formula  symmetry  functional  remark  top optical phonon [cm⁻¹]
FePt$_3$Cu$_2$  Cmmm  PET-OMat-S (machine-learned potential)  without LO-TO splitting  234
HfZr$_2$Ru$_3$  P$\bar{3}$m1  PBEsol  without LO-TO splitting  217
Pt$_2$CuGa  I4/mmm  PET-MAD-S 1.6 (machine-learned potential)  without LO-TO splitting  208
Sc$_3$RhAl$_3$Si$_2$  P$\bar{6}$2m  PBEsol  without LO-TO splitting  387
Ba2Ag3Se2S2  I4/mmm  SevenNet-l3i5 (machine-learned potential)  without LO-TO splitting  333
Ra$_2$MgF$_6$  I4/mmm  PET-MAD-S 1.6 (machine-learned potential)  without LO-TO splitting  499
ordered Cd$_{0.25}$Zn$_{0.75}$S$_{0.5}$Se$_{0.5}$  Cm  PET-OMat-S (machine-learned potential)  without LO-TO splitting  298
YRhSb  F$\bar{4}$3m  N12  without LO-TO splitting  183
Co$_4$Pd$_3$  Immm  PET-OMat-S (machine-learned potential)  without LO-TO splitting  247
ordered MgS$_{0.2}$Se$_{0.8}$  Immm  PBEsol  without LO-TO splitting  311
Fr2NiCl6  Fm-3m  PET-MAD-S 1.6 (machine-learned potential)  without LO-TO splitting  337
Co$_6$Al$_5$Ge  Cmmm  PBEsol  without LO-TO splitting  390
Sb2SSe2  R3m  rVV10  without LO-TO splitting  235
BaSrRhO3  C2/m  PBEsol  without LO-TO splitting  731
RbGaPH  P3m1  PET-MAD-S 1.6 (machine-learned potential)  without LO-TO splitting  1633
Hf$_2$Ti$_4$In$_3$  C2/m  PBEsol  without LO-TO splitting  253
ZrSe$_2$I$_2$  C2/m  PET-MAD-S 1.6+D3(BJ) (machine-learned potential)  without LO-TO splitting  317
Au$_2$Cu$_3$  Immm  PBEsol  without LO-TO splitting  230
TiNi$_2$Al$_5$  I4/mmm  MEAM (force field)  doubtful: it relaxed to a cell whose proportions differ from the given one's by over 8%; without LO-TO splitting  406
Zr$_4$RuAlC$_2$  P$\bar{6}$m2  PET-OMat-S (machine-learned potential)  without LO-TO splitting  526
Au$_2$SnSb$_2$  R$\bar{3}$m  PET-OMat-S (machine-learned potential)  without LO-TO splitting  109
tetragonal K2RbH2F  I4/mmm, no. 139  PET-MAD-S 1.6+D3(BJ) (machine-learned potential)  without LO-TO splitting  778
Cu$_2$SnBi  P$\bar{3}$m1  MACE-MPA-0 (machine-learned potential)  without LO-TO splitting  185
Pt4Cu  I4/m  PBEsol  without LO-TO splitting  188
MnPt2Sn4  R-3m  PET-OMat-S (machine-learned potential)  without LO-TO splitting  226
Ba$_2$SrIn$_2$As$_4$  C2/m  r²SCAN  without LO-TO splitting  215
Ca$_8$PtIn$_2$  C2/m  SevenNet-0 (machine-learned potential)  without LO-TO splitting  182
BaSr4O5  C2/m  rigid-ion Morse (force field)  without LO-TO splitting  446
ZrV$_3$C$_4$  R$\bar{3}$m  PBEsol  without LO-TO splitting  717
LaYIrGa  Amm2  PET-OMat-S (machine-learned potential)  without LO-TO splitting  187
Pt$_4$Pd$_3$  Immm  MACE-MPA-0 (machine-learned potential)  without LO-TO splitting  189
MnFe2Co  Pmm2  PBEsol  without LO-TO splitting  330